Computed values

We ran LAK on r2SCAN geometries on an O atom (bonded to 2 In, 1 Ga and 1 Zn; to 1 In, 1 Ga and 1 Zn without the defect; 3.98 Å from the defect) at interstitial H (charge -1; as a hydroxyl; nearest metals In at 2.6 Å, Zn at 2.6 Å, Ga at 2.7 Å, In at 2.7 Å and In at 2.7 Å) in amorphous InGaZnO4 (remark: such values missed their lab check; a learned potential made the glass; metals trap two of the electrons, and in HSE06 such forms are almost never as stable as charge +1; the sign means little, as η is near 1) and found that its oxygen-17 quadrupolar coupling C_Q is -2.40 MHz. When the reaction O-AlMe2* + NH3 → O-AlMe(NH2)* + CH4 (co-reactant's ligand exchange; following O-H* + AlMe3 → O-AlMe2* + CH4; the grafted Al is bonded to one O and one OH of the surface) on α-cristobalite SiO₂(101) surface with a single-silanol density of 4.9 nm⁻² (1.63 nm² cell) is calculated with HSE06-D3(BJ)//r2SCAN+rVV10 (remark: not checked against measurements), the adsorption energy before reaction (negative if bound) is -1.05 eV, the energy of the separated products relative to the separated reactants, at the best site found is -1.17 eV and the reaction energy to the adsorbed product state, referenced to the separated reactants, before desorption is -0.60 eV. When a freestanding HfO₂ membrane with (101) faces and 8 cation layers, derived from the polar oIII polymorph (Pca2_1) (polar axis c, at -1.5% biaxial strain, bare, faces named by its polarization as cut) is calculated with r2SCAN+rVV10 (remark: this method missed its lab check; the film left that phase as it relaxed, and what it became depends on the search), the cation layer 7–8 spacing change vs. bulk (layer 1 at the positive polar face) is -9.2 %. When an I atom (bonded to Hf, and to 3 Ru of the surface; one of 2 alike) of intact adsorbed HfI4 on 0.25 ML O(hcp)/Ru(0001)-(2×2) (coverage 0.99 per nm²) is calculated with RPBE ΔSCF on r2SCAN+rVV10 geometries (remark: not checked against measurements; partly dissociated, with a bond stretched by over 18%; a bond of the surface opens), the I 3d5/2 core-electron binding energy shift (ΔCEBE) relative to I bound to Hf in an isolated HfI₄ molecule once the adsorbate-free substrate's work function is added is -1.13 eV.